Calculated properties

- RbOsO3 (P63/mmc): r²SCAN energy offset ΔE to the next same-spin valence band 0.00 eV
- Na2Ba4Ru2O11 (Amm2): r²SCAN energy offset ΔE to the next same-spin valence band 0.00 eV
- Ba2LaCu2CoO7 (Pmmm): r²SCAN+U energy offset ΔE to the next same-spin valence band 0.00 eV
- MnNbMoO6 (P42nm): r²SCAN+U energy offset ΔE to the next same-spin valence band 0.26 eV
- Tl2MgMnF6 (Fm-3m): r²SCAN+U energy offset ΔE to the next same-spin valence band 0.01 eV
- vanadium(II) selenide (P63/mmc): r²SCAN energy offset ΔE to the next same-spin valence band 0.00 eV
- Li3Ti2V2O8 (C2/m): r²SCAN+U energy offset ΔE to the next same-spin valence band 0.21 eV
- RbMn(NO2)3 (R3): r²SCAN+U energy offset ΔE to the next same-spin valence band 0.00 eV
- BaAg(CO3)2 (C2/c): r²SCAN energy offset ΔE to the next same-spin valence band 0.00 eV
- Ra3CoTa2O9 (P-3m1): r²SCAN+U energy offset ΔE to the next same-spin valence band 0.05 eV
- Yb2SiO4(CO3) (P-1): r²SCAN energy offset ΔE to the next same-spin valence band 0.05 eV
- C12H32Br2NiO4S6 (P-1): r²SCAN+rVV10 energy offset ΔE to the next same-spin valence band 0.06 eV
- CeUCl6 (P-6): r²SCAN+U energy offset ΔE to the next same-spin valence band 0.01 eV
- MnInF3 (Pm-3m): r²SCAN+U energy offset ΔE to the next same-spin valence band 0.00 eV
- Na4Ce3YS8 (R-3m): r²SCAN energy offset ΔE to the next same-spin valence band 0.00 eV, absolute energy difference between the majority- and minority-spin VBMs 2.05 eV
- CsCrTeO6 (P312): r²SCAN energy offset ΔE to the next same-spin valence band 0.74 eV
- Tl2CuSnS4 (I-4): r²SCAN+rVV10 energy offset ΔE to the next same-spin valence band 0.18 eV
- AcAg2O4 (C2/c): r²SCAN energy offset ΔE to the next same-spin valence band 0.91 eV
- RaNp(PO4)2 (C2/c): r²SCAN energy offset ΔE to the next same-spin valence band 0.00 eV
- C10H15Cl2CrO (P-1): r²SCAN+rVV10 energy offset ΔE to the next same-spin valence band 0.00 eV, absolute energy difference between the majority- and minority-spin VBMs 0.34 eV
- Rb3PuSb2Te6 (C2/m): r²SCAN+rVV10 energy offset ΔE to the next same-spin valence band 0.00 eV
- Cu2Co3O8 (P-1): r²SCAN+U energy offset ΔE to the next same-spin valence band 0.12 eV
- Eu(OH)I (C2/m): r²SCAN energy offset ΔE to the next same-spin valence band 0.00 eV
- Rb2GdYSe4 (P-3m1): r²SCAN+rVV10 energy offset ΔE to the next same-spin valence band 0.00 eV